Crystal	System	Theory	Remark	Result
heavily tin-doped AlN (P63mc, 6.25% of the aluminum replaced, 3.0×10²¹ dopant atoms/cm³)	periodically repeated neutral dopants, lattice constants fixed at the undoped r2SCAN values, no SOC	r2SCAN	not checked against measurements; its carriers are neither clearly free nor bound	computed average minority-spin in-gap impurity band energy relative to the VBM 4.66 eV; computed E_min − E_V for the minority-spin impurity band in the band gap 3.89 eV; computed top of the minority-spin in-gap impurity band relative to the VBM 5.02 eV; in-gap impurity band (IB) occupancy for minority spin 3 %; in-gap IB weight on Sn (minority spin, ↓) 30 %; degree of localisation of the minority-spin in-gap impurity band on the atoms neighbouring Sn 53 %
Ge-doped InAlP2 (P4̅m2), 6.25% Ge_P, 1.4×10²¹ cm⁻³	ordered-alloy model without spin-orbit coupling, periodic arrangement of neutral dopant atoms, undoped bulk r2SCAN cell dimensions	HSE06 on r2SCAN geometries	not checked against measurements; its carriers are neither clearly free nor bound; the valence band edge is ill-defined	computed average minority-spin in-gap impurity band energy relative to the VBM 0.56 eV; computed E_min − E_V for the minority-spin impurity band in the band gap 0.42 eV; computed top of the minority-spin in-gap impurity band relative to the VBM 0.93 eV; in-gap impurity band (IB) occupancy for minority spin 0.0 %; in-gap IB weight on Ge (minority spin, ↓) 26 %; degree of localisation of the minority-spin in-gap impurity band on the atoms neighbouring Ge 27 %
InAlP2:C (P-4m2, 12.5% of In sites, [C] = 1.4×10²¹ cm⁻³)	chemically ordered alloy, supercell of neutral dopants, lattice constants from undoped r2SCAN, m dopant site, SOC not included	HSE06 on r2SCAN geometries	not checked against measurements; another form is close in energy, and other methods may prefer it	computed average minority-spin in-gap impurity band energy relative to the VBM 1.71 eV; computed E_min − E_V for the minority-spin impurity band in the band gap 1.38 eV; computed top of the minority-spin in-gap impurity band relative to the VBM 1.80 eV; in-gap impurity band (IB) occupancy for minority spin 0.0 %; in-gap IB weight on C (minority spin, ↓) 33 %; degree of localisation of the minority-spin in-gap impurity band on the atoms neighbouring C 20 %